tetragonal NbTiN2 (space group #123) (with the lattice vectors of HfTiN2) was studied in PBEsol, where its density of states within about 0.4 eV of the Fermi level equals 0.496 states/eV per atom.
HfZr2TiSe8 (space group R3m) was studied in revTPSS, where its density of states within about 0.4 eV of the Fermi level equals 0.390 states/eV per atom.